With PET-OMAD-S (machine-learned potential), we obtain for As4 Ga5 Sb1 (R3m) (at 1.5 GPa) (remark: without LO-TO splitting) a highest Γ-point phonon frequency of 266 cm-1.
Calculations on BaTiNb2O8 (P-3m1) with PET-OMAD-S (machine-learned potential) yield an atomic volume of 16.8 Å³/atom.
With HSE06, we obtain for In1 O7 Si2 Y1 (C2) an atomic volume of 12.4 Å³/atom.
With rVV10, we obtain for Ge2 Sb1 Sc1 Se5 (P3m1) an electronic density of states near the Fermi level (within about 0.2 eV) of 0.206 states/eV per atom.
With PBEsol, we obtain for NbRh3 (Pm-3m) (+3% biaxial strain in the (110) plane) a lowest zone-center optical phonon frequency (negative if imaginary) of 107.8 cm-1.
With PBEsol, we obtain for Cd1 Hg3 Te6 Zn2 (P3m1) a lowest zone-center optical phonon frequency (negative if imaginary) of 16.60 cm-1, a lattice thermal conductivity at 300 K, averaged over x, y and z of 1.521 W/mK, a κ_ph(300 K) perpendicular to the c axis of 1.772 W/mK and a κ_l,avg (300 K, no isotope scattering) of 1.533 W/mK.
With PBEsol, we obtain for Al2 O4 Sr1 (C2) (-0.75% biaxial strain in the (010) plane) (remark: without LO-TO splitting) a highest Γ-point phonon frequency of 900 cm-1.
With MACE-MPA-0 (machine-learned potential), we obtain for Al8 Ta3 Y1 (R3m) an atomic volume of 16.7 Å³/atom.